First-principles data

1. the reaction MoBr4* → MoBr3* + Br* on Mo(110) precovered with 5.3 I per nm², 1.12 nm² cell: rev-vdW-DF2 (remark: this method missed its lab check on clean surfaces' barriers; the barrier may be too high, as the path starts above the reactants' lowest state; the layer rearranges into a higher form than its reference, and a lower one may exist; the barrier may be too low, as DFT didn't follow the whole path) energy of the activated complex relative to the reactant in the gas phase -1.95 eV